Simulation summary

We ran DD-PBE0 on HSE06 geometries on Si-site Mg adjacent to the Li interstitial (Mg_Si–Li_i) in quartz (SiO2) [P3221] (charge +1, spin 1, about C2 symmetry, nucleus: Si with 4 O at 1.60 to 1.64 Å, 3.3 Å from the atom with the most spin, mean of 2 alike) (remark: the ground state is unsure; the isotropic part lacks core polarization) and found that its isotropic ²⁹Si hyperfine coupling a is 0.53 MHz and its axial ²⁹Si hyperfine coupling b (A∥ = a + 2b) is -0.26 MHz.
We ran rev-vdW-DF2 on the band of the antisymmetric C-H stretch of CH3 bonded to Ru and Si (2 modes per cell) at the reacting site before the step SiMe3* → SiMe2* + Me* (earlier: SiMe3(NMe2) dissociates at its bond to NMe2) on bare Ru(0001) (1.0 nm² cell) and found that its mean length of the stretching bonds is 1.103 Å.
We ran HISS on the P vacancy (VP) in GaP (net magnetization 0 μB (q = +3), 1 μB (q = +2)) (remark: one charge is never the lowest (negative U)) and found that its mass-weighted displacement ΔQ between the charge states (+3/+2) is 4.05 amu^½ Å and its largest displacement of an atom between the charge states (+3/+2) is 0.24 Å.
We ran ωB97M-V/SMD//B3LYP-D4 on the wet-etch step in which H3PO4 in water breaks the Si-O bond of the SiGe cluster model Si(GeH3)3-OH (microsolvated by 3 additional H2O, c(etchant) = 1 mol/L, direct path without an adduct) (remark: this method missed its lab check) and found that its gas-phase electronic part of the Gibbs energy barrier at 25 °C is -52.3 kJ/mol, its continuum solvation part of the Gibbs energy barrier at 25 °C is 58.1 kJ/mol, its zero-point part of the Gibbs energy barrier at 25 °C is 1.1 kJ/mol, its thermal enthalpy part of the Gibbs energy barrier at 25 °C is -1.9 kJ/mol and its entropic (-TΔS) part of the Gibbs energy barrier at 25 °C is 62.8 kJ/mol.
When the fragmentation of gaseous Y(OAc)3 into Y(OAc)2 and OAc⁻ upon electron capture is calculated with PBE0-D3(BJ)//ωB97X-D3(BJ) (remark: not checked against measurements), the thermochemical threshold energy at 0 K is 2.86 eV.
We ran HSE06 on r2SCAN+rVV10 geometries on Tm-doped m-Hf0.5Zr0.5O2 (P21/c), 12.5 cat% Tm, with 3.12% compensating O vacancies (zero stress, one Hf14Zr14Tm4O62 special quasirandom structure (SQS)) (remark: not checked against measurements; 4f levels left out) and found that its highest filled level relative to the polar Pca21 phase's (aligned at the anions) is -0.03 eV and its lowest empty level relative to the polar Pca21 phase's (aligned at the anions) is -0.23 eV.
When P-site B (BP) in cubic ordered In0.25Al0.75P [P-43m] (ordered structure, atoms exchanged with the bulk elements) is calculated with HSE06 (remark: not checked against measurements), the formation energy with Fermi level in mid gap is 3.79 eV, the most stable charge with Fermi level in mid gap is -2 e, the formation energy with Fermi level at valence band top (charge +1) is 4.36 eV, the formation energy with Fermi level at valence band top (charge 0) is 4.42 eV, the formation energy with Fermi level at valence band top (charge -1) is 5.03 eV and the formation energy with Fermi level at valence band top (charge -2) is 6.19 eV.
When tetragonal (P42/nmc) Hf0.5Zr0.5O2 with La on 6.25% of the cation sites, compensating vacancies on 1.56% of the O sites and uncompensated vacancies on 3.12% of the O sites (stress-free, one quasi-random Hf15Zr15La2O61 cell) is calculated with PBEsol (remark: not checked against measurements; the tetragonal cell is distorted, and is tetragonal only on average), the computed band gap (counting any defect levels) is 1.12 eV.
When zinc-blende Al0.67Sc0.33N co-doped with 4.17% Zn on the cation sublattice and 4.17% O on the anion sublattice (zero stress, one Al30Sc16Zn2N46O2 special quasirandom structure (SQS)) is calculated with r2SCAN+rVV10, the effective coordination number of Al is 4.0, the mean bond length of Al is 1.908 Å, the effective coordination number of Sc is 4.0, the mean bond length of Sc is 2.068 Å, the effective coordination number of Zn is 3.7 and the mean bond length of Zn is 2.024 Å.
When the P21/c monoclinic phase of HfO2 with Ca dopants on 6.25% of cation sites and Nb co-dopants on 12.5% (zero stress, one Hf26Nb4Ca2O64 special quasirandom structure (SQS)) is calculated with LDA (remark: not checked against measurements), the shortest edge of the pseudocubic cell is 5.052 Å, the middle edge of the pseudocubic cell is 5.141 Å and the longest edge of the pseudocubic cell is 5.209 Å.
We ran r2SCAN on r2SCAN+rVV10 geometries on the reaction Si-H + H2 → Si-H + H2 of one molecule with one Si-H bond in amorphous SiCN:H with a hydrogen content of 21 at.% (simulation cell Si46N32C26H28) (reactive Si–H bond of 1.46 Å, one chosen for a low product, attacked Si bound to 1 H, 2 N, 1 C, leaving H bound to 1 Si) (remark: the same calculation in r2SCAN+rVV10 missed its lab check on reaction energies; the glass is a bond-switching model; this glass's gap and easiest reactions may be those of defects; an exchange, so it measures only a rearrangement of the glass) and found that its reaction energy (from the free gas and the empty glass, with the by-product removed to the gas, negative if favourable) is 0.00 eV.
When the gas-phase ion-pair formation e⁻ + Sc(NH2)(OiPr)2 → Sc(NH2)(OiPr)⁺ + OiPr⁻ + e⁻ is calculated with ωB97M-V//ωB97X-D3(BJ) (remark: not checked against measurements), the thermochemical threshold energy at 0 K is 8.93 eV.
When Si substituting for Co at the coincidence interface of B20 CoSi(001) with two sheets of graphene (substituting on the most compressed Co site, one antisite atom per 0.77 nm², matched at 4:15 surface cells, rotated by 15°, graphene strained by 0.8% and -3%) is calculated with r2SCAN+rVV10 (remark: not checked against measurements; an idealized interface, with no sites tried inside the graphene; r2SCAN probably overstates its magnetism; may not be fully relaxed; the host has moments that may be an artifact; the interface was relaxed in a higher electronic state; the antisite atom relaxes over 1 Å off that site), the segregation energy from a substitutional site in bulk CoSi (negative if bound) is -1.53 eV.
We ran DD-PBE0 on HSE06 geometries on a vacancy adjacent to the F interstitial (V_Ge–F_i) in Ge (at the measured lattice, charge -1, spin 1, about Cs symmetry, nucleus: F with 1 Ge at 1.81 Å, part of the defect, 2.73 Å from the atom with the most spin) (remark: the ground state is unsure; probably depends on the cell's size) and found that its isotropic ¹⁹F hyperfine coupling a is 47.8 MHz, its axial ¹⁹F hyperfine coupling b (A∥ = a + 2b) is -7.63 MHz and its net spin on the atom (in its Voronoi cell) is 0.048 electrons.
When the vapor-phase ligand metathesis of NbF5 with GeH4 giving NbHF4 and GeH3F is calculated with PW6B95-D3(BJ)//ωB97X-D3(BJ) (remark: not checked against measurements; the saddle lies below the separated products), the activation enthalpy at 298 K (from separated reactants, singlet path) is 97.3 kJ/mol.
When BAs (F-43m) with Si replacing 1.56% of the As atoms (5.7×10²⁰ cm⁻³) (periodically doped with neutral impurities, r2SCAN cell parameters from before doping, excluding SOC) is calculated with TASK on r2SCAN geometries (remark: not checked against measurements), the Fermi level below the valence band edge (undoped host with as many holes in rigid bands) is 0.285 eV and the density of states at the Fermi level (undoped host with as many holes in rigid bands) is 3.1e+21 per eV per cm³.
We ran r²SCAN on interstitial O near the SiO2/4H-SiC interfaces on both polar faces (model 3) (0.3 Å into the 4H-SiC from interface 1, the Si face, (0001), of 4H-SiC against SiO2, bonded to 2 Si at charge 0, bonded to 2 Si at charge -2) (remark: one site in one model; a metastable level in HSE06; the defect moves or rebonds away from this site; its depth differs with its charge; the same calculation in HSE06 missed its lab check) and found that its transition level above valence band of 4H-SiC (0/-1) is 1.23 eV.
When O-site F adjacent to the Mg vacancy (FO–VMg) in MgO (charge 0, spin 1/2, about C4v symmetry, nucleus: Mg with 6 O at 2.01 to 2.23 Å, 2.23 Å from the atom with the most spin) is calculated with HSE06 (remark: HSE06, which gave the structure, may spread the hole too far; the isotropic part lacks core polarization), the isotropic ²⁵Mg hyperfine coupling a is 5.56 MHz and the axial ²⁵Mg hyperfine coupling b (A∥ = a + 2b) is -0.83 MHz.
We ran r²SCAN on an O atom (bonded to 1 In and 2 Ga; 2.84 Å from the defect) at an O vacancy with one H 2.1 Å away (charge -1; as H on metal; the missing O was bonded to 1 Ga and 3 Zn; the metals nearest to the vacant site are Ga at 1.5 Å, Zn at 1.7 Å, Zn at 1.8 Å, Zn at 2.0 Å and Zn at 3.3 Å) in amorphous In-Ga-Zn oxide (In:Ga:Zn = 1:1:2) (remark: such values missed their lab check; a learned potential made the glass; it may ionize in a larger cell; metals trap two of the electrons, and in HSE06 such forms are almost never as stable as charge +1) and found that its quadrupole coupling C_Q of ¹⁷O is 5.67 MHz and its field-gradient asymmetry η is 0.29.
We ran HSE06 on a Ge vacancy near the interface of SiO2 on Si0.5Ge0.5(001) strained to Si (2.0 Å into the Si0.5Ge0.5 from interface 2, at a site bonded to 1 Ge + 3 Si) (remark: one site in one model; a metastable level; the defect moves or rebonds away from this site; a nearby site is lower; a lower state of another sort isn't counted; includes a wider rearrangement of the stack; its rebonding leaves an atom further out short of a bond; not converged with the cell's size; this method missed its lab check; includes rebonding) and found that its vertical level above valence band of Si0.5Ge0.5 (charge -3 to -2) is 0.80 eV and its mass-weighted displacement ΔQ between the charge states (-2/-3) is 31.6 amu^½ Å.
When the RhCl3···Si2H6 precursor complex on the gas-phase oxidative-addition pathway to Rh(SiH3)2Cl3 (spin-zero state) is calculated with ωB97M-V//ωB97X-D3(BJ) (remark: not checked against measurements; a ground state's spin is unsure), the enthalpy at 298 K relative to the separated reactants is -78.4 kJ/mol.
We ran PBEsol on an extra O atom in amorphous VN (begun with parallel moments, mean over cells) (remark: not checked against measurements; leaves out a cell with no converged saddle; a learned potential made the glass) and found that its zero-point correction to the activation energy of permeation (from triplet O2 gas) is 0.02 eV.
When NH(ads) + O(ads) → OH(ads) + N(ads) on Co/Si-terminated CoSi2(110) is calculated with rev-vdW-DF2 (remark: not checked against measurements), the reaction energy (each species adsorbed separately) is 1.45 eV.
We ran LAK on r2SCAN geometries on GaN (P63mc) with B on 2.78% of the Ga sites (1.2×10²¹ cm⁻³) (periodic array of neutral dopants, at the undoped r2SCAN lattice, no spin-orbit coupling) (remark: not checked against measurements) and found that its number of free carriers per dopant in the host's bands is 0.00.